Relaxed structures from a DFT study of As on Al's site at the Al core of the perfect 60° dislocation in AlAs (F-43m)

They can include metastable forms and reference structures, such as a clean host or a free molecule. Learned potentials proposed many of the starting structures, and made any amorphous part.

Carriers that the clean core traps (288 Al and 288 As atoms, charge -2), relaxed in r2SCAN:
576
Lattice="18.933 -19.7561 -0.9002 22.6942 19.7561 0.4501 0 0 16.0645" pbc="T T T"
As 24.803 -0.43 -0.266
As 23.025 -3.706 -0.019
Al 18.334 -2.873 -0.028
Al 25.337 -2.855 -0.016
As 20.882 -6.992 0.146
Al 23.192 -6.167 0.117
As 16.092 -3.747 0.068
As 30.374 -3.41 0.13
As 20.66 -16.87 0.207
Al 23.034 -16.035 0.204
As 23.202 -13.565 0.228
Al 25.563 -12.768 0.238
As 25.622 -10.275 0.211
Al 20.936 -9.455 0.211
Al 27.966 -9.43 0.244
As 27.978 -6.912 0.173
Al 16.266 -6.192 0.219
Al 30.318 -5.969 0.227
Al 16.123 -16.06 0.266
As 16.284 -13.602 0.329
Al 18.584 -12.752 0.263
As 18.631 -10.292 0.264
Al 14.064 -9.494 0.391
As 14.009 -7.065 0.398
Al 11.626 -3.014 0.425
Al 32.941 -2.759 0.406
As 11.121 -0.633 0.351
As 11.779 -10.307 0.521
Al 9.46 -6.381 0.629
As 33.717 -0.406 0.605
As 40.481 -0.434 0.589
Al 36.044 0.407 0.596
As 7.139 -7.063 0.741
As 9.451 -3.995 0.755
As 36.521 2.843 0.785
Al 5.167 -2.837 0.889
Al 34.477 7.034 0.909
Al 1.219 0.449 1.044
Al 32.148 3.95 0.987
As 32.162 6.355 1.023
As 5.752 -0.423 1.081
Al 8.19 0.341 1.08
As 8.856 2.76 1.131
Al 29.842 10.277 1.126
Al 30.326 0.865 1.248
As 29.865 3.248 1.224
Al 11.361 3.466 1.247
As 11.332 6.014 1.228
Al 27.58 7.086 1.249
As 13.674 9.458 1.235
As 27.535 9.514 1.241
As 25.328 6.18 1.328
Al 13.665 6.939 1.296
As 20.682 9.446 1.334
Al 16.023 10.279 1.302
Al 22.99 10.289 1.313
As 16.09 12.764 1.293
As 23.047 12.75 1.333
Al 18.449 13.572 1.341
Al 25.35 13.621 1.297
As 16.252 2.843 1.429
Al 25.488 3.726 1.392
As 18.413 6.151 1.372
Al 20.725 6.981 1.371
As 18.658 16.036 1.391
As 25.537 16.074 1.371
Al 21.032 16.887 1.407
As 14.416 -0.527 1.525
As 23.23 2.859 1.485
Al 18.566 3.683 1.464
Al 16.662 0.39 1.629
As 21.364 -0.437 1.722
As 28.274 -0.343 1.724
Al 23.637 0.418 1.717
As 19.521 -3.713 2.002
As 26.627 -3.646 2.031
Al 21.804 -2.875 1.962
As 24.404 -6.974 2.139
Al 19.704 -6.169 2.147
Al 14.917 -2.916 2.057
Al 28.967 -2.715 2.059
Al 19.543 -16.035 2.225
Al 22.049 -12.74 2.238
As 22.106 -10.271 2.221
Al 24.437 -9.45 2.21
As 17.422 -7.016 2.227
Al 26.733 -6.121 2.159
As 17.216 -16.903 2.262
As 19.721 -13.574 2.264
As 29.124 -10.32 2.268
Al 17.484 -9.467 2.278
As 31.483 -6.886 2.262
Al 15.173 -12.756 2.351
As 15.199 -10.313 2.384
Al 12.861 -6.272 2.423
Al 33.868 -6.137 2.398
As 12.74 -3.852 2.415
As 34.04 -3.665 2.437
Al 36.471 -2.867 2.505
Al 32.546 0.664 2.521
Al 10.625 -9.545 2.552
As 10.602 -7.138 2.612
As 37.061 -0.45 2.62
Al 39.418 0.417 2.618
Al 6.051 -6.213 2.77
Al 8.448 -3.104 2.8
Al 35.471 3.754 2.808
As 6.134 -3.777 2.874
As 33.189 3.018 2.941
As 35.577 6.19 2.894
As 2.305 -0.404 3.046
As 9.017 -0.731 3.104
Al 4.681 0.445 3.083
As 5.242 2.877 3.11
Al 7.676 3.632 3.135
Al 31.016 7.091 3.065
As 30.992 9.507 3.114
As 7.787 6.125 3.153
As 28.724 6.313 3.249
Al 10.161 6.91 3.217
Al 12.51 10.343 3.224
As 12.666 2.733 3.287
Al 28.792 3.886 3.298
As 14.886 6.131 3.326
Al 24.179 7.002 3.338
As 17.195 9.444 3.319
As 24.125 9.459 3.315
Al 19.526 10.27 3.341
Al 26.404 10.335 3.251
As 19.595 12.737 3.347
As 26.436 12.772 3.291
Al 21.924 13.581 3.348
Al 13.136 0.267 3.435
As 26.607 2.906 3.423
Al 14.995 3.644 3.399
As 21.89 6.159 3.385
Al 17.22 6.967 3.367
As 22.135 16.041 3.405
Al 24.47 16.922 3.393
As 19.774 2.859 3.494
Al 22.061 3.7 3.476
As 17.883 -0.441 3.682
Al 20.155 0.41 3.688
Al 27.111 0.498 3.698
As 24.857 -0.418 3.758
As 23.031 -3.7 3.998
Al 18.332 -2.874 3.988
Al 25.345 -2.851 4.001
Al 23.195 -6.163 4.133
As 16.09 -3.75 4.084
As 30.356 -3.422 4.138
As 20.666 -16.869 4.223
Al 23.037 -16.035 4.221
As 23.203 -13.565 4.245
As 25.621 -10.277 4.227
Al 20.937 -9.454 4.227
As 20.884 -6.99 4.162
As 27.974 -6.916 4.188
Al 16.263 -6.195 4.235
Al 30.312 -5.973 4.239
Al 16.11 -16.064 4.279
As 16.28 -13.605 4.345
Al 18.582 -12.753 4.279
Al 25.563 -12.768 4.255
As 18.631 -10.293 4.28
Al 27.964 -9.432 4.259
Al 14.06 -9.501 4.407
As 14.007 -7.07 4.413
Al 11.626 -3.012 4.441
Al 32.894 -2.745 4.423
As 11.122 -0.631 4.368
As 11.774 -10.321 4.537
Al 9.46 -6.378 4.645
As 40.51 -0.442 4.608
As 33.511 -0.338 4.565
Al 35.925 0.421 4.601
As 7.14 -7.056 4.756
As 9.452 -3.992 4.771
As 36.498 2.843 4.795
Al 5.166 -2.839 4.906
Al 34.469 7.017 4.925
Al 32.155 3.893 4.998
As 32.157 6.31 5.043
As 5.747 -0.423 5.097
Al 8.187 0.341 5.096
Al 1.236 0.449 5.061
As 8.855 2.76 5.147
Al 29.84 10.285 5.14
As 11.331 6.014 5.244
Al 27.565 7.117 5.241
As 27.529 9.537 5.246
As 29.915 3.073 5.278
Al 11.36 3.466 5.263
As 25.324 6.183 5.344
Al 13.664 6.938 5.312
As 13.673 9.458 5.252
Al 16.024 10.275 5.319
Al 22.992 10.289 5.329
As 16.094 12.756 5.31
As 23.047 12.751 5.35
Al 25.351 13.617 5.316
As 16.254 2.844 5.445
Al 25.476 3.727 5.431
As 18.414 6.152 5.389
Al 20.727 6.982 5.389
As 20.683 9.447 5.351
Al 18.452 13.567 5.358
As 18.664 16.028 5.407
As 25.536 16.072 5.389
Al 21.037 16.883 5.422
As 14.418 -0.525 5.543
As 23.221 2.86 5.5
Al 18.568 3.684 5.479
Al 16.663 0.391 5.647
As 21.36 -0.438 5.729
As 28.282 -0.378 5.747
Al 23.631 0.418 5.718
As 19.52 -3.714 6.018
Al 21.803 -2.875 5.977
As 26.625 -3.654 6.051
Al 14.918 -2.915 6.073
Al 28.973 -2.746 6.086
Al 19.541 -16.036 6.237
As 22.105 -10.273 6.237
Al 24.436 -9.452 6.226
As 17.422 -7.015 6.242
As 24.402 -6.977 6.156
Al 19.704 -6.169 6.162
Al 26.73 -6.127 6.176
As 17.212 -16.903 6.272
As 19.72 -13.575 6.279
Al 22.048 -12.741 6.253
As 29.125 -10.319 6.284
Al 17.484 -9.467 6.293
As 31.483 -6.882 6.277
Al 15.176 -12.755 6.368
As 15.2 -10.312 6.4
Al 12.862 -6.27 6.438
Al 33.869 -6.133 6.406
As 12.741 -3.851 6.431
As 34.046 -3.659 6.43
Al 30.182 0.922 6.441
Al 36.476 -2.864 6.513
Al 10.627 -9.541 6.566
As 10.604 -7.135 6.627
As 37.053 -0.444 6.583
Al 39.413 0.418 6.607
Al 32.695 0.64 6.702
Al 6.051 -6.215 6.788
Al 8.448 -3.105 6.817
Al 35.489 3.758 6.835
As 6.134 -3.779 6.891
As 35.58 6.193 6.914
As 33.204 3.033 6.984
As 9.016 -0.732 7.12
As 2.306 -0.403 7.068
Al 4.682 0.446 7.103
As 5.243 2.877 7.127
Al 31.016 7.101 7.068
As 30.994 9.515 7.124
Al 7.676 3.632 7.152
Al 28.783 3.973 7.24
As 7.788 6.125 7.169
As 28.707 6.378 7.236
Al 10.162 6.911 7.233
Al 12.51 10.345 7.241
As 12.665 2.733 7.303
As 14.885 6.131 7.341
As 17.195 9.443 7.337
As 24.125 9.461 7.332
Al 26.409 10.324 7.276
As 26.438 12.764 7.311
As 26.631 2.887 7.427
Al 14.994 3.644 7.414
As 21.893 6.158 7.402
Al 17.219 6.966 7.384
Al 24.181 7.005 7.355
Al 19.526 10.27 7.358
As 19.594 12.737 7.366
Al 21.923 13.581 7.366
As 22.134 16.041 7.425
Al 24.469 16.924 7.409
Al 13.135 0.267 7.451
As 19.773 2.859 7.512
Al 22.06 3.698 7.496
As 17.889 -0.439 7.699
Al 20.164 0.411 7.705
Al 27.059 0.442 7.711
As 24.803 -0.43 7.767
As 23.025 -3.706 8.014
Al 18.334 -2.873 8.004
Al 25.337 -2.855 8.016
Al 23.192 -6.167 8.149
As 16.092 -3.747 8.1
As 20.66 -16.87 8.239
Al 23.034 -16.035 8.236
As 25.622 -10.275 8.243
Al 20.936 -9.455 8.244
As 20.882 -6.992 8.178
As 27.978 -6.912 8.205
As 30.374 -3.41 8.162
Al 16.123 -16.06 8.298
As 23.202 -13.565 8.261
Al 18.584 -12.752 8.295
Al 25.563 -12.768 8.271
As 18.631 -10.292 8.296
Al 27.966 -9.43 8.276
Al 16.266 -6.192 8.251
Al 30.318 -5.969 8.259
As 16.284 -13.602 8.361
Al 14.064 -9.494 8.424
As 14.009 -7.065 8.43
Al 32.941 -2.76 8.438
As 11.121 -0.633 8.383
Al 11.626 -3.014 8.457
As 11.779 -10.307 8.553
As 33.717 -0.406 8.638
As 40.481 -0.434 8.621
Al 36.044 0.407 8.628
Al 9.46 -6.381 8.662
As 7.139 -7.063 8.773
As 9.451 -3.995 8.787
As 36.521 2.843 8.817
Al 5.167 -2.838 8.921
Al 34.477 7.034 8.941
Al 32.148 3.95 9.019
As 5.752 -0.423 9.113
Al 8.189 0.341 9.112
Al 1.219 0.449 9.077
As 32.162 6.355 9.056
As 8.856 2.761 9.163
Al 29.842 10.277 9.158
Al 30.327 0.864 9.28
As 29.865 3.248 9.256
Al 11.361 3.466 9.28
As 11.332 6.014 9.26
Al 13.665 6.939 9.328
Al 27.58 7.086 9.282
As 13.674 9.458 9.267
As 27.535 9.514 9.274
Al 16.023 10.279 9.335
Al 22.99 10.289 9.346
As 16.09 12.764 9.325
Al 25.35 13.621 9.329
Al 25.488 3.726 9.424
As 18.413 6.151 9.404
As 25.328 6.18 9.36
Al 20.725 6.981 9.403
As 20.682 9.446 9.367
As 23.047 12.75 9.366
Al 18.449 13.572 9.374
As 18.658 16.036 9.423
As 25.537 16.074 9.403
Al 21.032 16.887 9.439
As 16.252 2.843 9.461
As 23.23 2.86 9.517
Al 18.566 3.683 9.496
As 14.416 -0.527 9.558
Al 16.662 0.39 9.661
Al 23.637 0.418 9.749
As 21.364 -0.437 9.754
As 28.274 -0.343 9.756
As 19.521 -3.713 10.035
Al 21.804 -2.875 9.994
As 26.627 -3.646 10.064
Al 14.917 -2.916 10.089
Al 28.967 -2.716 10.091
Al 24.437 -9.45 10.243
As 24.404 -6.974 10.171
Al 19.704 -6.169 10.179
Al 26.733 -6.121 10.191
As 17.216 -16.903 10.295
Al 19.543 -16.035 10.257
As 19.721 -13.574 10.296
Al 22.049 -12.74 10.27
As 22.106 -10.271 10.253
As 29.124 -10.32 10.301
Al 17.484 -9.467 10.31
As 17.422 -7.016 10.259
As 31.483 -6.886 10.294
Al 15.173 -12.756 10.383
As 15.199 -10.313 10.417
Al 33.868 -6.137 10.43
As 12.74 -3.852 10.447
Al 12.861 -6.272 10.455
As 34.041 -3.665 10.47
Al 36.471 -2.867 10.537
Al 10.625 -9.545 10.584
As 10.602 -7.138 10.645
Al 39.418 0.417 10.65
Al 32.546 0.664 10.554
As 37.061 -0.45 10.652
Al 6.051 -6.213 10.802
Al 8.448 -3.104 10.832
Al 35.471 3.754 10.84
As 6.134 -3.777 10.906
As 35.577 6.19 10.926
As 33.189 3.018 10.974
As 9.017 -0.731 11.136
As 2.305 -0.404 11.078
Al 4.681 0.445 11.116
As 5.242 2.877 11.142
Al 31.016 7.091 11.097
As 30.992 9.507 11.146
Al 7.676 3.632 11.167
As 7.787 6.125 11.185
Al 10.161 6.91 11.249
As 12.666 2.733 11.32
Al 28.793 3.886 11.33
As 28.724 6.313 11.282
As 24.125 9.459 11.347
Al 12.51 10.343 11.256
Al 26.404 10.335 11.283
As 26.436 12.772 11.323
Al 14.995 3.644 11.431
As 14.886 6.131 11.358
As 21.89 6.159 11.417
Al 17.22 6.967 11.399
Al 24.179 7.002 11.37
As 17.195 9.444 11.352
Al 19.526 10.27 11.373
As 19.595 12.737 11.379
Al 21.924 13.581 11.381
As 22.135 16.041 11.437
Al 24.47 16.922 11.425
Al 13.136 0.267 11.467
As 19.774 2.859 11.526
As 26.607 2.905 11.455
Al 22.061 3.7 11.508
As 17.883 -0.441 11.714
Al 20.155 0.41 11.72
Al 27.111 0.498 11.73
As 24.857 -0.418 11.79
As 23.031 -3.7 12.03
Al 18.332 -2.874 12.02
Al 25.345 -2.851 12.033
As 16.09 -3.75 12.116
As 20.884 -6.99 12.194
As 27.974 -6.916 12.22
Al 23.195 -6.163 12.165
As 30.356 -3.422 12.171
As 20.666 -16.869 12.256
Al 16.11 -16.064 12.312
Al 23.037 -16.035 12.253
As 23.203 -13.565 12.277
Al 18.582 -12.753 12.311
Al 25.563 -12.768 12.287
As 18.631 -10.293 12.312
As 25.621 -10.277 12.259
Al 20.937 -9.454 12.26
Al 27.964 -9.432 12.292
Al 16.263 -6.195 12.267
Al 30.312 -5.973 12.272
As 16.28 -13.605 12.377
Al 14.06 -9.501 12.439
As 14.007 -7.07 12.446
As 11.122 -0.631 12.4
Al 11.626 -3.012 12.474
Al 32.894 -2.745 12.456
As 11.774 -10.321 12.569
As 40.51 -0.442 12.64
As 33.511 -0.338 12.597
Al 35.925 0.421 12.634
Al 9.46 -6.378 12.677
As 7.14 -7.056 12.789
As 9.452 -3.992 12.803
As 36.498 2.843 12.828
Al 5.166 -2.839 12.938
Al 32.154 3.892 13.03
Al 34.469 7.017 12.957
As 5.747 -0.423 13.129
Al 8.187 0.341 13.128
Al 1.236 0.449 13.093
As 32.157 6.31 13.075
As 8.854 2.76 13.179
Al 29.84 10.285 13.172
As 29.914 3.073 13.311
Al 11.36 3.466 13.296
As 11.331 6.014 13.276
Al 13.664 6.938 13.345
Al 27.565 7.117 13.273
As 13.673 9.458 13.284
As 27.529 9.537 13.278
As 16.094 12.756 13.342
Al 25.351 13.617 13.349
As 18.414 6.152 13.421
As 25.324 6.183 13.377
Al 20.727 6.982 13.421
As 20.683 9.447 13.383
Al 16.024 10.275 13.351
Al 22.992 10.289 13.361
As 23.047 12.751 13.382
Al 18.452 13.567 13.39
As 18.664 16.028 13.439
As 25.536 16.072 13.421
As 16.254 2.844 13.477
As 23.221 2.86 13.533
Al 18.568 3.684 13.512
Al 25.476 3.727 13.463
Al 21.037 16.883 13.454
As 14.418 -0.525 13.575
Al 16.663 0.391 13.679
Al 23.631 0.418 13.75
As 21.36 -0.438 13.761
As 28.282 -0.378 13.78
As 19.52 -3.714 14.05
Al 21.803 -2.875 14.009
As 26.625 -3.654 14.084
Al 14.918 -2.915 14.105
Al 28.973 -2.746 14.118
As 24.402 -6.977 14.188
Al 19.704 -6.169 14.195
Al 26.73 -6.127 14.208
As 17.212 -16.903 14.304
Al 19.541 -16.036 14.269
As 19.72 -13.575 14.312
Al 22.048 -12.741 14.285
As 22.105 -10.273 14.27
As 29.125 -10.319 14.317
Al 17.484 -9.467 14.325
Al 24.436 -9.452 14.258
As 17.422 -7.015 14.274
As 31.483 -6.882 14.309
Al 15.176 -12.755 14.4
As 15.2 -10.312 14.433
Al 33.869 -6.133 14.438
Al 12.862 -6.27 14.47
As 12.741 -3.851 14.463
As 34.046 -3.659 14.462
Al 36.476 -2.864 14.546
Al 30.182 0.922 14.474
Al 10.627 -9.541 14.598
As 37.053 -0.444 14.616
Al 39.413 0.418 14.639
As 10.604 -7.135 14.66
Al 32.695 0.64 14.734
Al 6.051 -6.215 14.821
Al 8.448 -3.105 14.849
As 6.134 -3.779 14.923
Al 35.489 3.758 14.867
As 35.58 6.193 14.946
As 33.204 3.033 15.017
As 2.306 -0.403 15.101
Al 4.682 0.446 15.135
Al 31.016 7.101 15.1
As 9.016 -0.731 15.152
As 5.243 2.877 15.159
Al 7.676 3.632 15.184
As 7.788 6.125 15.201
As 30.994 9.515 15.156
As 12.665 2.733 15.335
Al 28.783 3.973 15.272
As 28.707 6.378 15.268
Al 10.162 6.911 15.266
Al 12.51 10.345 15.273
Al 26.409 10.324 15.308
As 26.438 12.764 15.343
Al 14.994 3.644 15.447
As 14.885 6.131 15.374
As 21.893 6.158 15.435
Al 17.219 6.966 15.416
Al 24.181 7.005 15.387
As 17.195 9.443 15.369
As 24.125 9.461 15.365
Al 19.526 10.27 15.39
As 19.594 12.737 15.398
Al 21.923 13.581 15.398
Al 24.469 16.924 15.441
Al 13.135 0.267 15.483
As 19.773 2.859 15.544
As 26.631 2.887 15.46
Al 22.06 3.698 15.528
As 22.134 16.041 15.457
As 17.889 -0.439 15.731
Al 20.164 0.411 15.737
Al 27.059 0.442 15.743
